Calculated properties

compound  system  method  length of the shortest adsorbate-to-surface Ge-Cu bond [Å]  length of the shortest adsorbate-to-surface H-Cu bond [Å]
GeH₄ on clean Cu(100)  coverage 0.99 per nm², reacted: split into GeH3 (on Cu) and H (on Cu), 1 Ge-H bond opened  r2SCAN+rVV10  2.48  1.65